First-principles data

NbAg₄ (I4/m) by GGA-PBEsol → elastic Debye temperature 250.0 K
Mg2CdZnS4 (Amm2) by DFT-LDA → computed band gap 1.97 eV
Ti₃MoIr₂ (Cmmm), -0.5% equibiaxial strain in (001) by HSE → lowest optical phonon at the zone centre (negative if imaginary) 117.6 cm⁻¹
MgS (P4₂/mnm), -2% equibiaxial strain in (110) by PET-MAD-S 1.6+D3(BJ) (machine-learned potential) → mean lattice thermal conductivity at 300 K 14.76 W/(m K), lattice thermal conductivity across the c axis at 300 K 13.33 W/(m K), lattice thermal conductivity along the c axis at 300 K 17.62 W/(m K), mean lattice thermal conductivity at 300 K with a single isotope of each element 15.12 W/(m K)